Computed values

rSCAN run on monoclinic ordered Cd0.75Hg0.25SbAs0.5P0.5 in Cm, #8 (remark: doubtful: it includes the strain energy of another functional's geometry) finished: heat of formation = 0.14 eV/atom
HSE06 run on hexagonal KBC in P63/mmc, #194 finished: heat of formation = 0.24 eV/atom
PET-OMAD-S (machine-learned potential) run on tetragonal calcium scandium selenide CaScSe2 in P4/mmm, #123 finished: heat of formation = -1.79 eV/atom
AM05 run on orthorhombic cesium magnesium gold selenide CsMgAuSe2 in Cmme, #67 finished: heat of formation = -0.94 eV/atom
r2SCAN+rVV10 run on tetragonal V-Mn-Al compound V2Mn3Al in P4/mmm, #123 (remark: doubtful) finished: heat of formation = -0.32 eV/atom
PBEsol run on rhombohedral Ba-Sr-Cu-Zn compound BaSrCuZn in R3m, #160 finished: heat of formation = -0.11 eV/atom
MACE-MPA-0+D3(BJ) (machine-learned potential) run on tetragonal ordered Cs0.5Na0.5Cl in P4/nmm, #129 finished: heat of formation = -2.08 eV/atom
mBEEF run on tetragonal Cs4Sr4P2BiAs in I4mm, #107 finished: heat of formation = -0.86 eV/atom
HSE06 run on monoclinic gold arsenide AuAs in P21/m, #11 (remark: doubtful: it includes the strain energy of another functional's geometry) finished: heat of formation = 0.22 eV/atom
PET-OMat-S (machine-learned potential) run on tetragonal ytterbium ruthenium phosphide YbRu2P2 in I4/mmm, #139 finished: heat of formation = -1.01 eV/atom
r2SCAN run on rhombohedral magnesium gallium oxide Mg2Ga2O5 in R3m, #160 finished: heat of formation = -2.39 eV/atom
optB88-vdW run on orthorhombic Mg-Ni compound MgNi5 in Cmmm, #65 (remark: doubtful: it includes the strain energy of another functional's geometry) finished: heat of formation = -0.08 eV/atom